Calculated properties

With BEEF-vdW, we obtain for CH4P2S in #18 (under an applied pressure of 0.5 GPa) an average volume per atom of 17.5 A^3/atom.

Calculations on CrTa4NbB6 (chromium tantalum niobium boride) in #10 with MS1 yield an electronic density of states near the Fermi level (within about 0.4 eV) of 0.273 states/eV per atom.

Calculations on intermetallic HfSn2 in #63 with r2SCAN yield an average volume per atom of 22.7 A^3/atom.

Calculations on MoTlF6 (molybdenum thallium fluoride) in #225 with WC yield a ΔEf of -2.39 eV atom⁻¹.

Calculations on Ti2TaMoGeSi in Pm (+2.4% shear strain between [001] and [010]) with r2SCAN yield an electronic density of states near the Fermi level (within about 0.4 eV) of 0.658 states/eV per atom, an E_strain of 4.054 meV per atom and a stress in shear of 3.369 GPa.

With HSE06@PBE, we obtain for ordered WSe1.25Te0.75 in #8 (+3.6% strain along the [010] axis, no transverse cell relaxation) a calculated band-gap energy of 1.15 eV.

With r2SCAN, we obtain for CsSe3 in P-1 (+1.6% uniaxial strain along [001]) a hole conductivity effective mass (directional harmonic mean) of 2.523 m_e.

Calculations on ordered HfSe1.8Te0.2 in #156 ((0001)-plane biaxial strain: -1%) with TM yield an electronic density of states near the Fermi level (within about 0.4 eV) of 0.156 states/eV per atom.